First-principles data

[r2SCAN meta-GGA] ordered Cs₀.₅K₀.₅O (C2/c, no. 15): me* = 0.97 m_e